C$_{2}$H$_{7}$N$_{4}$SBr (No. 2)
functional: r2SCAN+rVV10
remark: without LO-TO splitting
highest Γ-point phonon frequency: 3544 cm-1

CrBeEr$_{3}$S$_{7}$ (No. 173)
functional: r2SCAN
remark: without LO-TO splitting
highest Γ-point phonon frequency: 546 cm-1

Cu$_{2}$GdO$_{4}$ (No. 15)
functional: r2SCAN
remark: without LO-TO splitting
highest Γ-point phonon frequency: 643 cm-1

rhombohedral B$_{13}$C$_{2}$
functional: r2SCAN
remark: without LO-TO splitting
highest Γ-point phonon frequency: 1573 cm-1